Simulation summary

| Formula | Case | Functional | Remark | IR intensity per cell with the field normal to the surface [km/mol] |
|---|---|---|---|---|
| α-cristobalite SiO2(101) with 4.9 single silanols per nm² | band of the rock of CH3 bonded to C (mixed with the C-C stretch of CH3 bonded to C; the 4th highest in wavenumber of 5 such; 2 modes per cell) at the reacting site after the step O-HfCl3* + tBuOH → O-HfCl2(OtBu)* + HCl (earlier: HfCl4 binds at O-H and loses Cl as HCl), 1.6 nm² cell | rev-vdW-DF2 | not checked against measurements; the product may have lower forms | 11 |
| bare Mo(110) | band of the B-F stretch of F bonded to B (one mode per cell) at the reacting site before the step F* + BF2* → BF3 (earlier: BF3 dissociates at its bond to F), 1.1 nm² cell | GGA-PBEsol | not checked against measurements | 77 |